First-principles data

Formula	Symmetry	Case	Theory	Remark	Top optical phonon [cm⁻¹]
Pt5Ag3	No. 65	-	r2SCAN	without LO-TO splitting	198
Hg2SiGeP4	No. 82	-	PBEsol	without LO-TO splitting	456
LuTaO4	No. 36	-	SevenNet-l3i5 (machine-learned potential)	without LO-TO splitting	921
KHSe	No. 160	-	MACE-MPA-0 (machine-learned potential)	without LO-TO splitting	2328
α-SnSe	No. 62	ε_[100] = +1.6%, uniaxial	LDA	without LO-TO splitting	180
Mg2Hg2ZnS5	No. 160	-	PBEsol	without LO-TO splitting	380
Mg2SeCl2	No. 164	-	PET-OMAD-S+D3(BJ) (machine-learned potential)	without LO-TO splitting	366
AgCuIn2Se4	I-4	+3% shear strain between [001] and [100]	PET-OMAD-S (machine-learned potential)	without LO-TO splitting	206
Li4AgAu3Se4	No. 12	constrained to the Li4AgAu3S4 lattice	PBEsol	without LO-TO splitting	472
Ca2AsSb2	No. 71	-	HSE06	without LO-TO splitting	218
RbSnInF6	No. 1	-	r2SCAN	doubtful; without LO-TO splitting	530
ordered In0.625Ga0.375P	No. 160	-	PBEsol	without LO-TO splitting	369
ZrSn2Se4Te2	No. 156	-	r²SCAN+D3(BJ)	without LO-TO splitting	247
ScSeH	No. 187	-	PBE0	without LO-TO splitting	1052
BeCu2SiS4	No. 121	-	r²SCAN+D4	without LO-TO splitting	577
HfSi2GeO8	No. 35	-	PET-OMAD-S (machine-learned potential)	without LO-TO splitting	878
Be2SnSiAs4	No. 82	biaxial ε∥ = -1.6%, (110) plane	HSE06	without LO-TO splitting	585
EuCa2Zn2	No. 65	-	HISS	without LO-TO splitting	174
Mg2Cd2BeTe5	No. 160	-	PBEsol	without LO-TO splitting	465
Pb5Se7	No. 12	constrained to the Sn5Se7 lattice	PBEsol	without LO-TO splitting	170
L10 AuCu	P4/mmm	+2% uniaxial strain along [100]	PET-OMAD-S (machine-learned potential)	without LO-TO splitting	197
LiVF6	C2/m	+1.2% uniaxial strain along [001]	r²SCAN+D3(BJ)	without LO-TO splitting	691
Cs2KCdF6	C2/m	-	SevenNet-0 (machine-learned potential)	without LO-TO splitting	347
rock-salt TaC	No. 225	-	LDA	without LO-TO splitting	574
TiAlCo4	No. 216	-	r2SCAN	doubtful; without LO-TO splitting	393
OF2	I41/amd	at 0.5 GPa	PBEsol+D3	without LO-TO splitting	944
MgAg2SnS4	No. 121	-	PBEsol	without LO-TO splitting	335
Li2InGaTe4	No. 82	under 8 GPa pressure	SevenNet-0+D3(BJ) (machine-learned potential)	doubtful: it relaxed to a cell whose proportions differ from the given one's by over 8%; without LO-TO splitting	478
MgBe2As2	No. 164	-	PBEsol	without LO-TO splitting	482
MgNbSb	No. 129	-	HSE06	without LO-TO splitting	267
NbIr3	No. 221	ε_[111] = +1%, uniaxial	HSE06	without LO-TO splitting	185
ZrN	No. 189	biaxial ε∥ = +1.2%, (0001) plane	HSE06	without LO-TO splitting	683